Calculated properties

Compound  Space group  System  Theory  Remark  Result  lab value
orthorhombic TaW$_5$  Cmmm, #65  -  HISS  -  average volume per atom 16.0 Å3/atom  -
orthorhombic AsIn$_3$P$_3$Sb  Amm2, #38  -  HSE06  -  enthalpy of formation -0.10 eV per atom  -
tetragonal AgGeInO$_4$  I$\bar{4}$, #82  -  evGW0@r2SCAN  -  calculated smallest direct gap 2.959 eV  -
orthorhombic GeMg$_2$O$_4$  Imma, #74  -  optPBE-vdW  -  average electron effective mass 0.37 m_e  -
rhombohedral Ce$_2$O$_6$PdZn  R$\bar{3}$, #148  -  MACE-MPA-0+D3(BJ) (machine-learned potential)  -  softest optical mode frequency at q = 0 (negative if unstable) 91.59 cm-1  -
orthorhombic Al$_4$InLa$_2$Zn$_3$  Amm2, #38  -  r2SCAN  -  softest optical mode frequency at q = 0 (negative if unstable) 74.70 cm-1  -
fluorite CaF$_2$  -  uniaxial ε_[110] = +2%, ε$_⊥$ = 0  PBEsol  -  strain energy 2.215 meV/atom; uniaxial tensile stress (negative in compression) 2.617 GPa  -
trigonal Al$_2$GaN$_6$Sc$_3$  P$\bar{3}$m1, #164  -  vdW-DF2  -  hole effective mass (harmonic mean over directions) 0.701 m_e  -
tetragonal GeTi  P4/mmm, #123  -  LDA  doubtful  mean magnitude of the group velocity on the Fermi surface 4.018 10⁵ m/s  -
monoclinic IrPSb  P2$_1$/c, #14  under biaxial strain of -3% in the (001) plane  HSE06  -  calculated band gap E$_g$ 1.25 eV  -
Hg2CdSeTe2  Imm2  at 3 GPa  r2SCANh+SOC  -  calculated smallest direct gap 0.259 eV  -
rhombohedral AlLu$_2$O$_6$Y  R$\bar{3}$, #148  -  PBEsol  -  bulk modulus K 144 GPa  -
trigonal CaS$_3$Sr$_2$  P$\bar{3}$m1, #164  -  PBEsol  -  enthalpy of formation -2.19 eV per atom  -
cubic HfMgPtRu  F$\bar{4}$3m, #216  -  r2SCAN  doubtful  Drude plasma energy ħω_p averaged over directions 2.091 eV  -
rhombohedral Ge$_7$S$_2$Se$_2$Te$_3$  R$\bar{3}$m, #166  -  PET-OMat-S (machine-learned potential)  without LO-TO splitting  maximum zone-center phonon frequency (no LO-TO splitting) 220 cm-1  -
cubic ordered Al$_{0.75}$In$_{0.25}$N  P$\bar{4}$3m, #215  -  PBEsol  -  highest phonon frequency at q = 0 for the cell used in the calculation 675.2 cm-1; enthalpy of mixing ΔH$_{mix}$ from the F$\bar{4}$3m end members AlN and InN 48.44 meV/atom  -
tetragonal AsBa$_2$F$_2$SbZn$_2$  P4mm, #99  under uniaxial strain of -0.5% in the [100] direction  PBE0-1/3  -  calculated band gap E$_g$ 1.69 eV  -
orthorhombic Ga$_2$InN$_6$Sc$_3$  Pmmm, #47  same cell size and shape as Sc$_3$InAl$_2$N$_6$  HSE06  -  calculated band gap E$_g$ 1.55 eV  -
orthorhombic ordered Sr$_{0.5}$Ca$_{0.5}$Al  Amm2, #38  -  HSE06  -  softest optical mode frequency at q = 0 (negative if unstable) 119.5 cm-1  -
cubic GaO$_4$Sb  F$\bar{4}$3m, #216  -  HSE06  -  bulk modulus K 94 GPa  -
orthorhombic As$_5$Ga$_4$In$_2$P  Pmm2, #25  -  HSE06  without LO-TO splitting  maximum zone-center phonon frequency (no LO-TO splitting) 361 cm-1  -
monoclinic BiIn$_3$Se$_6$  Pm, #6  -  rVV10  -  average electron effective mass 0.16 m_e  -
β-BeO  -  under biaxial strain of +1.5% in the (110) plane  HSE06+BSE  -  exciton binding energy (lowest direct state) 0.654 eV; lowest bright exciton energy 8.247 eV; n at 589 nm including e–h interaction 1.744  unstrained BeO (hexagonal, P63mc): refractive index = 1.719 (293 K); unstrained BeO (wurtzite, P63mc): exciton binding energy = 175 meV, or 0.175 eV
triclinic CuC$_2$NH$_2$I  P$\bar{1}$, #2  -  BEEF-vdW  doubtful  hole effective mass (harmonic mean over directions) 1.224 m_e  -